Relaxed structures from a DFT study of the C vacancy at the C core of the Frank partial of vacancy type in SiC (P63mc)

They can include metastable forms and reference structures, such as a clean host or a free molecule. Learned potentials proposed many of the starting structures, and made any amorphous part.

The defect in the dipole's cell (C359Si360, charge +1, net moment 1 μB), relaxed in r2SCAN:
719
Lattice="15.9459 -19.0004 0.0069 16.0182 19.0004 0.1043 0 0 12.3107" pbc="T T T"
Si 21.265 -10.871 0.048
C 15.939 -9.074 0.033
C 14.202 -6.493 0.036
C 21.255 -8.987 0.054
Si 19.475 -8.427 0.05
C 19.484 -6.541 0.065
Si 15.987 -5.931 0.055
Si 21.239 -5.86 0.07
C 16.036 -4.061 0.079
C 21.255 -3.995 0.086
Si 17.798 -3.437 0.091
Si 12.56 -3.348 0.059
Si 7.232 -2.573 0.14
C 17.873 -1.564 0.125
C 12.691 -1.519 0.098
Si 10.982 -0.881 0.111
Si 16.134 -0.937 0.12
Si 21.357 -0.913 0.138
C 11.019 0.908 0.149
C 16.117 0.928 0.149
Si 14.382 1.547 0.142
C 8.973 2.882 0.093
C 14.284 3.407 0.117
C 19.485 3.42 0.136
Si 10.728 3.753 0.107
Si 21.242 3.986 0.137
Si 16.025 4.055 0.121
C 10.686 5.608 0.088
Si 7.119 5.761 0.059
C 21.271 5.846 0.104
C 16.005 5.928 0.104
Si 12.457 6.378 0.094
Si 17.767 6.57 0.105
C 7.128 7.664 0.058
C 12.469 8.255 0.083
C 17.768 8.463 0.091
Si 10.663 8.688 0.074
Si 15.993 9.079 0.087
Si 9.2 1.028 0.171
Si 19.532 1.55 0.196
C 21.268 0.916 0.285
C 25.26 0.46 1.352
C 16.782 -16.748 1.51
C 18.616 -14.191 1.548
C 13.231 -14.041 1.52
Si 15.028 -13.487 1.536
C 9.731 -11.111 1.527
Si 13.287 -10.829 1.545
C 7.95 -8.409 1.512
Si 11.52 -8.165 1.539
C 11.531 -6.282 1.544
C 6.175 -5.712 1.511
Si 8.011 -5.369 1.503
C 8.082 -3.549 1.488
C 2.628 -2.9 1.498
Si 4.448 -2.3 1.509
Si 24.228 -1.103 1.539
C 4.425 -0.346 1.548
Si 0.786 0.328 1.476
Si 27.185 0.529 1.495
Si 2.66 2.889 1.52
Si 20.398 -13.494 1.561
C 15.043 -11.57 1.555
C 20.4 -11.572 1.578
Si 18.605 -10.986 1.572
C 18.6 -9.089 1.584
C 13.271 -8.938 1.556
C 23.927 -8.74 1.599
Si 16.831 -8.454 1.577
Si 22.121 -8.297 1.597
C 16.848 -6.566 1.593
C 22.121 -6.431 1.607
Si 18.613 -5.933 1.605
Si 13.348 -5.842 1.574
Si 23.869 -5.706 1.599
C 18.649 -4.061 1.627
C 13.406 -3.991 1.6
C 23.847 -3.886 1.596
Si 15.189 -3.422 1.619
Si 20.399 -3.402 1.632
Si 9.866 -3.096 1.579
Si 25.501 -2.973 1.594
C 29.115 -2.932 1.58
C 7.439 -0.95 1.569
C 30.894 -0.305 1.569
C 6.318 2.348 1.571
C 27.363 2.517 1.579
Si 29.183 3.025 1.6
Si 8.021 3.323 1.619
Si 23.872 3.795 1.579
C 8.022 5.228 1.609
C 23.929 5.64 1.595
C 13.364 5.836 1.636
C 18.635 5.929 1.648
Si 25.751 5.994 1.612
Si 9.773 6.104 1.622
Si 15.121 6.534 1.64
Si 20.411 6.503 1.641
C 9.797 7.985 1.613
Si 7.983 8.384 1.599
C 15.122 8.421 1.627
C 20.416 8.385 1.627
Si 23.993 8.704 1.617
Si 13.33 8.942 1.621
Si 18.655 9.074 1.628
C 13.322 10.842 1.607
C 18.645 10.974 1.617
Si 11.514 11.302 1.6
Si 22.199 11.386 1.62
Si 16.862 11.633 1.612
C 11.501 13.217 1.592
C 16.847 13.556 1.601
Si 13.223 14.089 1.589
Si 18.644 14.172 1.606
Si 14.976 16.756 1.58
C 15.273 -1.557 1.651
C 20.489 -1.542 1.67
C 10.014 -1.253 1.662
Si 13.544 -0.925 1.651
Si 18.73 -0.937 1.67
C 8.788 -0.248 1.673
C 13.54 0.918 1.677
C 18.687 0.927 1.723
Si 11.795 1.491 1.686
Si 16.95 1.56 1.69
C 11.663 3.309 1.651
C 16.887 3.436 1.663
C 22.086 3.357 1.68
Si 13.399 3.985 1.652
Si 18.635 4.053 1.67
Si 22.162 1.512 1.864
Si 6.153 0.378 1.953
Si 24.477 1.272 2.837
Si 7.231 -2.625 2.857
C 14.037 -16.692 3.033
Si 5.324 -4.966 3.042
C 5.366 -3.003 3.023
C 1.662 -0.322 3.035
Si 15.866 -16.094 3.051
C 15.911 -14.17 3.073
Si 17.706 -13.545 3.088
Si 12.38 -13.304 3.061
C 17.717 -11.629 3.106
C 12.387 -11.393 3.081
Si 15.941 -10.967 3.098
Si 21.261 -10.87 3.126
Si 10.641 -10.588 3.069
C 15.938 -9.073 3.111
C 21.253 -8.986 3.131
C 10.613 -8.702 3.077
Si 14.182 -8.371 3.1
Si 19.474 -8.426 3.128
Si 24.802 -8.034 3.139
Si 8.861 -7.903 3.062
C 14.201 -6.493 3.116
C 19.483 -6.541 3.143
C 24.804 -6.165 3.138
C 8.865 -6.029 3.054
Si 15.986 -5.931 3.133
Si 21.239 -5.86 3.148
Si 10.682 -5.616 3.092
Si 26.526 -5.265 3.137
C 10.743 -3.754 3.122
Si 12.57 -3.359 3.148
Si 22.994 -3.313 3.134
C 26.497 -3.336 3.132
Si 28.161 -2.333 3.113
C 23.155 -1.417 3.108
C 28.06 -0.271 3.059
Si 3.464 0.314 3.052
Si 29.955 0.355 3.104
C 3.56 2.257 3.07
Si 5.358 3 3.09
C 24.693 3.089 3.099
Si 26.54 3.319 3.126
C 5.36 4.925 3.106
C 26.599 5.24 3.15
Si 7.11 5.768 3.137
Si 23.071 6.32 3.145
C 7.125 7.667 3.137
C 10.666 10.566 3.139
Si 14.177 11.552 3.144
C 14.151 13.493 3.132
C 19.536 13.504 3.146
Si 15.93 14.186 3.136
C 15.899 16.115 3.127
Si 17.714 16.749 3.134
C 16.034 -4.06 3.157
C 21.255 -3.995 3.164
Si 17.797 -3.437 3.169
C 17.869 -1.564 3.201
C 12.702 -1.53 3.197
Si 10.998 -0.907 3.205
Si 16.128 -0.938 3.196
Si 21.357 -0.913 3.216
C 10.975 0.883 3.223
C 16.107 0.927 3.223
Si 9.145 0.951 3.237
Si 14.369 1.543 3.213
C 8.951 2.831 3.16
C 14.282 3.403 3.192
C 19.486 3.42 3.213
Si 10.713 3.735 3.178
Si 21.243 3.986 3.215
Si 16.024 4.053 3.197
C 10.677 5.596 3.164
C 21.271 5.846 3.182
C 16.004 5.927 3.182
Si 12.452 6.372 3.171
Si 17.766 6.568 3.183
C 23.075 8.192 3.156
C 12.467 8.251 3.16
C 17.767 8.461 3.169
Si 10.661 8.686 3.151
Si 21.32 8.942 3.166
Si 15.991 9.077 3.164
C 21.304 10.831 3.161
C 15.977 10.98 3.152
Si 19.541 11.58 3.156
Si 19.533 1.55 3.273
C 21.27 0.916 3.363
Si 6.112 0.441 4.391
C 25.26 0.459 4.431
C 8.031 -3.38 4.482
C 16.765 -16.747 4.596
C 18.606 -14.183 4.632
C 13.232 -14.041 4.599
Si 15.028 -13.488 4.615
C 15.044 -11.571 4.634
C 9.731 -11.11 4.606
Si 13.287 -10.829 4.624
C 13.273 -8.938 4.635
C 7.946 -8.413 4.598
Si 11.523 -8.166 4.623
C 11.536 -6.287 4.635
C 6.176 -5.69 4.581
Si 7.991 -5.278 4.551
Si 9.845 -3.066 4.649
C 2.629 -2.898 4.564
Si 4.454 -2.292 4.559
Si 24.228 -1.103 4.617
C 4.374 -0.337 4.591
Si 0.747 0.328 4.571
Si 27.185 0.529 4.575
C 6.277 2.404 4.643
Si 2.635 2.9 4.605
Si 20.385 -13.477 4.651
C 20.395 -11.562 4.663
Si 18.601 -10.982 4.652
C 18.597 -9.087 4.662
C 23.927 -8.739 4.677
Si 16.829 -8.453 4.656
Si 22.12 -8.297 4.674
C 16.846 -6.565 4.672
C 22.121 -6.431 4.685
Si 18.612 -5.933 4.683
Si 13.35 -5.844 4.659
Si 23.87 -5.706 4.677
C 18.648 -4.061 4.704
C 13.411 -3.994 4.688
C 23.847 -3.887 4.674
Si 15.191 -3.422 4.701
Si 20.398 -3.402 4.71
Si 25.501 -2.973 4.673
C 29.11 -2.935 4.66
C 15.277 -1.557 4.734
C 20.488 -1.542 4.747
Si 13.551 -0.925 4.736
Si 18.729 -0.937 4.746
C 30.874 -0.307 4.658
C 27.363 2.517 4.658
Si 29.184 3.024 4.68
Si 8.008 3.317 4.683
C 11.658 3.305 4.718
C 16.888 3.436 4.738
Si 23.873 3.795 4.658
Si 13.397 3.982 4.724
Si 18.635 4.053 4.747
C 8.02 5.223 4.68
C 23.929 5.64 4.674
C 13.363 5.834 4.712
C 18.635 5.928 4.725
Si 25.751 5.994 4.691
Si 9.771 6.101 4.696
Si 15.12 6.533 4.716
Si 20.411 6.502 4.72
C 9.796 7.983 4.69
Si 7.982 8.386 4.676
C 15.121 8.42 4.705
C 20.415 8.384 4.707
Si 23.991 8.703 4.7
Si 13.329 8.941 4.697
Si 18.655 9.074 4.706
C 13.321 10.841 4.685
C 18.644 10.975 4.696
Si 11.514 11.301 4.678
Si 22.205 11.396 4.696
Si 16.861 11.632 4.689
C 11.499 13.216 4.67
C 16.846 13.556 4.678
Si 13.22 14.088 4.668
Si 18.642 14.174 4.679
Si 14.967 16.753 4.662
C 9.973 -1.226 4.766
C 13.53 0.918 4.75
C 18.687 0.927 4.798
Si 11.779 1.487 4.755
Si 16.949 1.56 4.763
C 22.087 3.357 4.758
C 8.755 -0.198 4.865
Si 22.163 1.512 4.942
C 7.388 -0.665 5.266
Si 7.199 -2.532 5.935
Si 24.477 1.272 5.915
C 14.035 -16.692 6.117
Si 15.863 -16.093 6.138
Si 12.379 -13.302 6.14
Si 10.637 -10.58 6.148
Si 8.852 -7.869 6.132
C 8.844 -5.971 6.115
Si 5.324 -4.951 6.112
C 5.361 -2.984 6.086
C 1.676 -0.318 6.112
C 28.058 -0.272 6.143
Si 3.483 0.328 6.111
C 3.555 2.262 6.146
C 15.909 -14.17 6.156
Si 17.703 -13.544 6.173
C 17.716 -11.628 6.188
C 12.384 -11.39 6.159
Si 15.94 -10.967 6.178
Si 21.261 -10.867 6.207
C 15.938 -9.073 6.19
C 21.254 -8.985 6.211
C 10.605 -8.69 6.156
Si 14.181 -8.371 6.181
Si 19.474 -8.426 6.206
Si 24.802 -8.034 6.217
C 14.202 -6.493 6.198
C 19.484 -6.54 6.22
C 24.804 -6.165 6.216
Si 15.986 -5.93 6.213
Si 21.239 -5.86 6.226
Si 10.672 -5.593 6.169
Si 26.526 -5.264 6.215
C 16.035 -4.06 6.238
C 21.255 -3.995 6.241
C 10.723 -3.728 6.197
Si 12.561 -3.35 6.225
Si 17.798 -3.437 6.248
Si 22.994 -3.313 6.212
C 26.497 -3.336 6.211
Si 28.161 -2.333 6.194
C 23.155 -1.417 6.186
Si 29.952 0.355 6.192
C 8.956 2.849 6.23
Si 5.348 2.993 6.159
C 24.694 3.089 6.177
Si 26.54 3.32 6.205
Si 10.723 3.743 6.249
C 5.358 4.922 6.189
C 26.599 5.241 6.228
C 10.68 5.601 6.238
Si 7.108 5.768 6.21
Si 23.07 6.321 6.225
Si 12.455 6.375 6.247
C 7.124 7.668 6.212
C 23.074 8.194 6.237
C 12.467 8.252 6.238
C 17.767 8.462 6.247
Si 10.661 8.686 6.227
Si 21.32 8.948 6.243
Si 15.992 9.078 6.242
C 10.666 10.566 6.217
C 21.306 10.84 6.237
C 15.977 10.982 6.23
Si 14.178 11.553 6.222
Si 19.543 11.585 6.232
C 14.152 13.494 6.209
C 19.538 13.511 6.22
Si 15.933 14.187 6.213
C 15.905 16.117 6.203
Si 17.723 16.753 6.209
C 17.872 -1.564 6.28
C 12.696 -1.522 6.277
Si 10.991 -0.891 6.296
Si 16.132 -0.937 6.276
Si 21.357 -0.913 6.293
C 10.999 0.901 6.319
C 16.112 0.928 6.295
Si 14.375 1.546 6.282
Si 19.532 1.55 6.35
C 14.285 3.405 6.264
C 19.485 3.42 6.291
Si 21.243 3.986 6.292
Si 16.026 4.054 6.272
C 21.271 5.846 6.26
C 16.005 5.928 6.258
Si 17.767 6.569 6.26
C 21.269 0.916 6.44
Si 9.179 0.999 6.39
C 25.259 0.46 7.51
Si 7.978 -5.233 7.631
C 8.011 -3.32 7.566
C 2.642 -2.894 7.64
Si 4.468 -2.304 7.63
C 4.44 -0.333 7.618
Si 6.17 0.385 7.554
C 16.777 -16.747 7.68
C 18.611 -14.187 7.715
C 13.23 -14.039 7.678
Si 15.026 -13.486 7.695
Si 20.391 -13.484 7.734
C 15.041 -11.569 7.712
C 20.397 -11.567 7.744
C 9.729 -11.106 7.683
Si 18.603 -10.983 7.732
Si 13.284 -10.826 7.702
C 18.599 -9.088 7.741
C 13.267 -8.934 7.713
Si 16.831 -8.453 7.733
C 7.948 -8.391 7.672
Si 11.516 -8.156 7.7
C 16.849 -6.566 7.75
C 11.523 -6.272 7.712
Si 13.344 -5.839 7.736
C 6.173 -5.675 7.655
Si 9.831 -3.023 7.727
C 29.117 -2.932 7.739
Si 24.228 -1.102 7.694
C 30.894 -0.304 7.743
Si 0.783 0.33 7.658
Si 27.184 0.529 7.655
C 6.309 2.342 7.676
C 27.362 2.518 7.737
Si 2.648 2.894 7.691
Si 23.872 3.795 7.735
C 11.502 13.217 7.748
Si 13.224 14.09 7.746
Si 14.979 16.756 7.743
C 23.927 -8.74 7.755
Si 22.121 -8.296 7.753
C 22.121 -6.43 7.763
Si 18.614 -5.933 7.761
Si 23.87 -5.705 7.755
C 18.65 -4.061 7.782
C 13.401 -3.988 7.766
C 23.847 -3.886 7.752
Si 15.187 -3.421 7.78
Si 20.399 -3.401 7.787
Si 25.5 -2.973 7.751
C 15.277 -1.556 7.812
C 20.49 -1.542 7.824
Si 13.552 -0.921 7.816
Si 18.731 -0.936 7.824
C 13.56 0.921 7.824
Si 11.828 1.506 7.834
Si 16.949 1.561 7.84
Si 29.182 3.025 7.76
Si 8.035 3.336 7.755
C 11.674 3.32 7.79
C 16.887 3.437 7.816
C 22.086 3.357 7.836
Si 13.408 3.991 7.799
Si 18.635 4.054 7.824
C 8.021 5.232 7.753
C 23.93 5.64 7.751
C 13.369 5.841 7.789
C 18.636 5.93 7.803
Si 25.75 5.997 7.769
Si 9.778 6.107 7.772
Si 15.124 6.537 7.794
Si 20.411 6.505 7.797
C 9.797 7.987 7.767
Si 7.983 8.386 7.753
C 15.123 8.423 7.782
C 20.415 8.388 7.784
Si 23.993 8.716 7.776
Si 13.331 8.944 7.775
Si 18.655 9.077 7.783
C 13.323 10.843 7.762
C 18.646 10.978 7.773
Si 11.515 11.303 7.755
Si 22.206 11.41 7.772
Si 16.863 11.635 7.767
C 16.851 13.559 7.754
Si 18.648 14.176 7.757
C 9.968 -1.184 7.853
C 18.687 0.927 7.875
C 8.777 -0.079 8.027
Si 22.161 1.512 8.02
C 7.356 -0.561 8.569
Si 24.475 1.272 8.993
Si 7.195 -2.512 9.07
C 14.039 -16.691 9.194
Si 15.868 -16.093 9.216
C 15.91 -14.169 9.233
Si 12.377 -13.3 9.217
C 12.382 -11.387 9.236
Si 10.634 -10.576 9.224
C 10.599 -8.682 9.232
Si 8.846 -7.85 9.212
C 8.829 -5.936 9.201
Si 10.662 -5.574 9.248
Si 5.326 -4.948 9.193
C 5.369 -2.993 9.168
C 1.751 -0.318 9.199
C 28.062 -0.27 9.219
Si 3.607 0.323 9.217
C 3.597 2.251 9.229
Si 5.394 2.951 9.245
Si 17.706 -13.546 9.251
C 17.716 -11.63 9.266
Si 15.941 -10.967 9.255
Si 21.264 -10.869 9.285
C 15.938 -9.073 9.266
C 21.255 -8.986 9.289
Si 14.182 -8.37 9.256
Si 19.475 -8.427 9.284
Si 24.802 -8.034 9.295
C 14.203 -6.493 9.271
C 19.485 -6.541 9.298
C 24.805 -6.164 9.294
Si 15.987 -5.931 9.289
Si 21.239 -5.86 9.304
Si 26.527 -5.264 9.293
C 16.036 -4.061 9.313
C 21.256 -3.995 9.319
C 10.704 -3.702 9.277
Si 17.799 -3.437 9.325
Si 12.551 -3.34 9.305
Si 22.993 -3.313 9.29
C 26.498 -3.334 9.288
Si 28.164 -2.331 9.271
C 23.155 -1.417 9.264
Si 29.96 0.357 9.269
C 9 2.907 9.297
C 24.693 3.089 9.255
Si 26.539 3.321 9.282
C 14.284 3.409 9.346
Si 10.747 3.766 9.326
C 5.381 4.894 9.26
C 26.598 5.242 9.305
C 10.693 5.616 9.316
Si 7.118 5.767 9.291
C 21.271 5.847 9.337
C 16.006 5.929 9.337
Si 23.07 6.322 9.299
Si 12.462 6.382 9.325
Si 17.767 6.57 9.338
C 7.127 7.667 9.29
C 23.074 8.196 9.309
C 12.471 8.258 9.315
C 17.768 8.464 9.324
Si 10.663 8.689 9.306
Si 21.321 8.952 9.319
Si 15.993 9.08 9.32
C 10.667 10.568 9.295
C 21.308 10.847 9.313
C 15.979 10.985 9.308
Si 14.18 11.556 9.3
Si 19.544 11.587 9.31
C 14.157 13.498 9.287
C 19.541 13.513 9.299
Si 15.941 14.192 9.292
C 15.924 16.124 9.284
Si 17.755 16.755 9.295
C 17.874 -1.564 9.356
C 12.693 -1.514 9.358
Si 10.987 -0.866 9.37
Si 16.136 -0.936 9.352
Si 21.357 -0.912 9.371
C 11.081 0.923 9.393
C 16.117 0.929 9.376
Si 9.294 1.093 9.429
Si 14.383 1.549 9.367
Si 19.531 1.55 9.428
C 19.485 3.42 9.368
Si 21.242 3.986 9.37
Si 16.026 4.056 9.352
C 21.268 0.916 9.518
Si 6.71 0.339 10.463
C 25.259 0.46 10.586
C 7.944 -8.402 10.742
C 6.171 -5.671 10.742
Si 7.969 -5.21 10.742
C 7.976 -3.25 10.736
C 2.675 -2.886 10.73
Si 4.531 -2.301 10.734
C 4.665 -0.357 10.721
Si 0.805 0.329 10.728
Si 27.185 0.53 10.73
C 6.411 2.325 10.745
C 16.788 -16.748 10.751
C 18.618 -14.193 10.788
C 13.23 -14.039 10.754
Si 15.026 -13.486 10.771
Si 20.403 -13.501 10.808
C 15.041 -11.569 10.789
C 20.402 -11.577 10.817
C 9.729 -11.107 10.759
Si 18.606 -10.987 10.807
Si 13.285 -10.827 10.778
C 18.601 -9.09 10.817
C 13.269 -8.935 10.789
C 23.928 -8.74 10.833
Si 16.832 -8.455 10.81
Si 22.122 -8.296 10.83
Si 11.519 -8.158 10.772
C 16.849 -6.567 10.826
C 22.122 -6.43 10.84
C 11.529 -6.276 10.777
Si 18.614 -5.933 10.838
Si 13.347 -5.84 10.808
Si 23.87 -5.705 10.833
C 13.406 -3.99 10.834
C 23.847 -3.886 10.83
Si 9.803 -2.992 10.812
Si 25.501 -2.973 10.828
C 29.12 -2.93 10.815
Si 24.228 -1.102 10.772
C 30.905 -0.303 10.812
C 27.363 2.518 10.813
Si 2.665 2.888 10.766
Si 29.183 3.026 10.835
Si 8.066 3.352 10.838
Si 23.872 3.795 10.812
C 8.037 5.243 10.834
C 23.929 5.641 10.827
Si 25.75 5.996 10.845
C 9.8 7.99 10.845
Si 7.985 8.385 10.832
Si 23.991 8.71 10.848
C 13.323 10.844 10.84
Si 11.515 11.303 10.833
Si 16.865 11.637 10.845
C 11.502 13.218 10.825
C 16.858 13.564 10.834
Si 13.225 14.091 10.823
Si 18.66 14.181 10.84
Si 14.984 16.758 10.817
C 18.649 -4.061 10.859
Si 15.19 -3.421 10.853
Si 20.399 -3.401 10.865
C 15.284 -1.556 10.886
C 20.49 -1.542 10.903
C 9.89 -1.132 10.896
Si 13.562 -0.918 10.888
Si 18.731 -0.937 10.902
C 13.569 0.925 10.914
Si 11.836 1.509 10.931
Si 16.95 1.561 10.922
C 11.67 3.324 10.882
C 16.886 3.437 10.895
C 22.086 3.357 10.913
Si 13.406 3.992 10.884
Si 18.634 4.054 10.903
C 13.369 5.842 10.869
C 18.635 5.93 10.88
Si 9.784 6.112 10.853
Si 15.124 6.538 10.873
Si 20.411 6.504 10.873
C 15.124 8.424 10.86
C 20.416 8.386 10.859
Si 13.332 8.945 10.854
Si 18.656 9.076 10.86
C 18.647 10.978 10.85
Si 22.208 11.41 10.852
C 8.695 0.08 10.955
C 18.687 0.927 10.955
Si 22.161 1.512 11.097
Si 24.476 1.272 12.07
C 14.04 -16.691 12.266
Si 15.87 -16.093 12.286
C 15.911 -14.169 12.307
Si 17.708 -13.547 12.323
Si 12.379 -13.302 12.294
C 17.717 -11.631 12.34
C 12.384 -11.391 12.313
Si 15.941 -10.967 12.331
Si 10.638 -10.583 12.301
C 10.608 -8.696 12.305
Si 14.182 -8.371 12.333
Si 8.857 -7.885 12.277
C 8.852 -5.998 12.258
Si 10.672 -5.595 12.309
Si 5.329 -4.958 12.289
C 10.723 -3.725 12.329
C 5.376 -2.999 12.303
Si 28.163 -2.331 12.346
C 23.155 -1.417 12.341
C 1.758 -0.317 12.251
C 28.062 -0.27 12.292
Si 3.637 0.316 12.271
Si 29.961 0.357 12.338
C 3.609 2.244 12.292
Si 5.42 2.911 12.312
C 24.692 3.089 12.332
C 5.389 4.879 12.331
Si 24.802 -8.034 12.373
C 24.804 -6.164 12.371
Si 26.526 -5.264 12.37
Si 22.993 -3.313 12.367
C 26.498 -3.334 12.365
Si 26.539 3.32 12.359
C 26.598 5.241 12.382
Si 23.07 6.321 12.377
C 23.075 8.194 12.386
Si 21.32 8.946 12.394
C 10.666 10.567 12.373
C 21.306 10.836 12.388
C 15.979 10.983 12.384
Si 14.179 11.555 12.377
Si 19.544 11.584 12.389
C 14.156 13.497 12.364
C 19.541 13.509 12.383
Si 15.939 14.192 12.369
C 15.919 16.123 12.358
Si 17.749 16.757 12.364
